{"compound": "triclinic C₉H₈CuN₄O₃", "space_group": "P1̄", "method": "r2SCAN+rVV10", "opposite-spin valence band edge below the VBM [eV]": 0.12, "energy of the other spin channel's band edge above the conduction band minimum [eV]": 0.67}
{"compound": "monoclinic sodium cerium yttrium oxide (Na₃CeY₂O₆)", "space_group": "C2/m", "method": "r2SCAN+U", "opposite-spin valence band edge below the VBM [eV]": 3.19, "energy of the other spin channel's band edge above the conduction band minimum [eV]": 0.07}